Computed values

Formula; Space group; System; Method; Remark; Result
SbSBr; Pnma, #62; -; an independent-particle absorption spectrum (r2SCAN+rVV10, shifted to HSE06's gap); by direct transitions alone, 0.24 eV above the indirect gap; photon energy at which absorption reaches 1 per μm 2.63 eV
alpha-K₂Te₂; -; -; r2SCAN+rVV10 with independent particles and HSE06's gap, where absorption reaches 1 per μm; by direct transitions alone, 2.01 eV above the indirect gap; photon energy at which absorption reaches 1 per μm 2.97 eV
ThSeS; Pnma, #62; gap: HSE06, wavelength: 589, thickness: 500; r2SCAN with independent particles and HSE06's gap, where absorption reaches 1 per μm; -; photon energy at which absorption reaches 1 per μm 2.30 eV
BaCuScS3; Cmcm; -; r2SCAN with independent particles and HSE06's gap, where absorption reaches 1 per μm; by direct transitions alone, 0.69 eV above the indirect gap; photon energy at which absorption reaches 1 per μm 2.46 eV
Na₂Li₂SrP₂; R-3m, #166; -; r2SCAN+rVV10 with independent particles and r2SCAN+rVV10's gap, where absorption reaches 1 per μm; by direct transitions alone, 0.53 eV above the indirect gap; photon energy at which absorption reaches 1 per μm 2.01 eV
GaTeCl; Pnnm, #58; gap: own, wavelength: 589, thickness: 500; r2SCAN+rVV10 with independent particles and r2SCAN+rVV10's gap, where absorption reaches 1 per μm; by direct transitions alone, 0.19 eV above the indirect gap; photon energy at which absorption reaches 1 per μm 2.72 eV
RbLaO₂; R-3m, #166; -; r2SCAN with independent particles and G0W0's gap, where absorption reaches 1 per μm; -; photon energy at which absorption reaches 1 per μm 5.48 eV
ordered GeTe₀.₅Se₀.₅; Cm, #8; -; an independent-particle absorption spectrum (r2SCAN, shifted to HSE06's gap); -; "photon energy at which absorption reaches 1 per μm 0.96 eV; electronic permittivity by independent particles 28.73; spread of the onset of absorption between polarisations 0.17 eV; calculated height of the onset of absorption above the band gap 0.06 eV"
CaTiN2; P4/nmm; -; r2SCAN+rVV10 with independent particles and HSE06's gap, where absorption reaches 1 per μm; -; photon energy at which absorption reaches 1 per μm 1.93 eV
ilmenite-type TiSnO₃; -; -; an independent-particle absorption spectrum (r2SCAN, shifted to HSE06's gap); by direct transitions alone, 0.50 eV above the indirect gap; photon energy at which absorption reaches 1 per μm 2.68 eV
In₃TaTe₄; I-43m, #217; -; an independent-particle absorption spectrum (r2SCAN, shifted to HSE06's gap); -; "photon energy at which absorption reaches 1 per μm 1.67 eV; electronic permittivity by independent particles 11.41; spread of the onset of absorption between polarisations 0.00 eV; calculated height of the onset of absorption above the band gap 0.19 eV"
Rb6(TeO3)TeF2; R3m; -; r2SCAN with independent particles and HSE06's gap, where absorption reaches 1 per μm; by direct transitions alone, 0.07 eV above the indirect gap; photon energy at which absorption reaches 1 per μm 3.20 eV
K2Na2BeP2; R-3m; -; an independent-particle absorption spectrum (r2SCAN+rVV10, shifted to HSE06's gap); by direct transitions alone, 0.92 eV above the indirect gap; photon energy at which absorption reaches 1 per μm 2.72 eV
AgGaTe₂; I-42d, #122; gap: HSE06, wavelength: 589, thickness: 500; r2SCAN+rVV10 with independent particles and HSE06's gap, where absorption reaches 1 per μm; -; photon energy at which absorption reaches 1 per μm 1.40 eV
BaGa2As2; P21/c; -; r2SCAN with independent particles and HSE06's gap, where absorption reaches 1 per μm; by direct transitions alone, 0.25 eV above the indirect gap; photon energy at which absorption reaches 1 per μm 1.92 eV
MgGeP₂; I-42d, #122; -; r2SCAN with independent particles and r2SCAN's gap, where absorption reaches 1 per μm; -; photon energy at which absorption reaches 1 per μm 2.40 eV
UO2Br2; Cmmm; -; an independent-particle absorption spectrum (r2SCAN+D4, shifted to HSE06's gap); by direct transitions alone, 0.25 eV above the indirect gap; photon energy at which absorption reaches 1 per μm 3.30 eV
YP₅; P2₁/m, #11; -; r2SCAN with independent particles and G0W0's gap, where absorption reaches 1 per μm; by direct transitions alone, 0.62 eV above the indirect gap; photon energy at which absorption reaches 1 per μm 1.39 eV
alpha-LiAlO2; R-3m; -; an independent-particle absorption spectrum (r2SCAN, shifted to HSE06's gap); by direct transitions alone, 0.11 eV above the indirect gap; photon energy at which absorption reaches 1 per μm 8.54 eV
Ba₅H₂O₂I₄; Cmcm, #63; gap: G0W0, wavelength: 355, thickness: 500; r2SCAN+rVV10 with independent particles and G0W0's gap, where absorption reaches 1 per μm; -; photon energy at which absorption reaches 1 per μm 5.72 eV
ordered Hf₀.₅Zr₀.₅O₂; P2₁/c, #14; -; r2SCAN with independent particles and HSE06's gap, where absorption reaches 1 per μm; 0.59 eV above the gap; photon energy at which absorption reaches 1 per μm 5.95 eV
Li₅TiP₃; Imm2, #44; -; r2SCAN+rVV10 with independent particles and HSE06's gap, where absorption reaches 1 per μm; by direct transitions alone, 0.48 eV above the indirect gap; photon energy at which absorption reaches 1 per μm 2.35 eV
Cs₂PtSb₂; Cmcm, #63; -; r2SCAN+rVV10 with independent particles and r2SCAN+rVV10's gap, where absorption reaches 1 per μm; by direct transitions alone, 0.09 eV above the indirect gap; photon energy at which absorption reaches 1 per μm 1.01 eV
Na₃TlF₆; R3, #146; gap: HSE06, wavelength: 589, thickness: 500; r2SCAN+rVV10 with independent particles and HSE06's gap, where absorption reaches 1 per μm; by direct transitions alone, 0.41 eV above the indirect gap; photon energy at which absorption reaches 1 per μm 5.90 eV